{"formula": "CdTi(BO3)2", "sg": "#176", "xc": "r2SCAN meta-GGA", "formation energy [eV per atom]": -2.6}